| compound | space group | system | theory | remark | result |
|---|---|---|---|---|---|
| alpha-hafnium diantimonide | - | (010) face, 11.2 Å film | r2SCAN | doubtful | density of states within about 0.2 eV of the Fermi level 0.369 states/eV per atom |
| Sr$_3$GeO | Pnma | (100) face, 10.6 Å film | r2SCAN | - | electron affinity 1.71 eV |
| cubic barium zirconate | Pm$\bar{3}$m | H substitutional on O, 1 in 24 | HSE06 | doubtful | net spin moment of the cell 0.250 μB; largest spin moment on one atom 0.037 μB |
| Co$_3$Mo$_2$Nb$_2$ | P3m1 | - | r2SCAN | - | volume 13.7 Å³/atom |